Calculated properties

* cassiterite (stannic oxide), point defect Ti_Sn, charge +1, spin 1/2, about C2v symmetry, nucleus: Sn with 6 O at 2.02 to 2.20 Å, 2.2 Å from the atom with the most spin, mean of 2 alike: HSE06 hybrid DFT (remark: the isotropic part lacks core polarization) principal ¹¹⁹Sn hyperfine coupling constant of smallest magnitude 100 MHz, ¹¹⁹Sn hyperfine A-tensor eigenvalue with the second-largest absolute value 106 MHz, A(¹¹⁹Sn) principal value (largest in magnitude) 121 MHz